rev-vdW-DF2 gives Pt2SSe2Te (P2_1, #4) (remark: doubtful) a hole mass (harmonic mean over directions) of 0.849 m_e.
v2-sregTM predicts that BaScB2O6 (R-3, #148) has a density of states within about 0.4 eV of the Fermi level of 0.448 states/eV per atom.
GAM gives Bi6Se4S2Te3 (Cm, #8) a hole mass (harmonic mean over directions) of 0.819 m_e.
HSE12 gives Mo substituting for Ta (site 1 of 2) in TiTaC (R3m) (1 in 8) a density of states within about 0.4 eV of the Fermi level of 0.422 states/eV per atom.
SG4 gives the (0001) surface of RuIr3 (P63/mmc) (10.9 Å film) a calculated band gap of 0.00 eV.
r2SCAN meta-GGA gives the MgFeF4 (0 0 1) surface (C2/c, #15) (5.3 Å film) an electron affinity of 3.60 eV.
r2SCAN+SOC gives RhPt2Pd8 (C2/m, #12) a density of states within about 0.4 eV of the Fermi level of 1.567 states/eV per atom.
HSE06+D3(BJ) gives Nb2RhS6 (C2/m, #12) (remark: doubtful: it includes the strain energy of another functional's geometry) a formation energy of -1.03 eV per atom.
r2SCAN+rVV10 predicts that the KLiMnCl6 (11-20) surface (P312, #149) (6.2 Å film) (remark: doubtful: it includes the strain energy of another functional's geometry) has a surface energy of 0.32 J/m².
r2SCAN meta-GGA gives the BaSrPdAl (11-20) surface (R3m, #160) (4.4 Å film) a mean distance to the nearest neighbour of 2.757 Å, a distance between the film's outermost nuclei of 3.027 Å and a shortest distance between two atoms of 2.450 Å.
r2SCAN meta-GGA gives Y substituting for La (15-fold site) in La2Zn5Sn (P21/m) (1 in 8) a density of states within about 0.4 eV of the Fermi level of 0.422 states/eV per atom.
r2SCAN meta-GGA predicts that the (1 0 0) surface plane of PbSnO3 (lead metastannate) (C2/m, #12) (12.5 Å film) has an electron affinity of 4.28 eV.